Computed values

Formula; Space group; System; Theory; Heat of solution of Nb on Hf's site [eV]; Heat of solution of Nb on Hf's site at saturation [eV]; Change of volume by one atom of Nb on Hf's site [Å³]
Hf2N; #136; Nb in dilute solid solution; DFT (r2SCAN); 0.39; 0.39; -2.8